crystal	space group	method	density [g/cm^3]	energy above the convex hull of competing phases [meV per atom]	E_coh [eV atom⁻¹]
Zn4In3Ga3As6Te4	Pc	r²SCAN+rVV10	5.61	18	3.04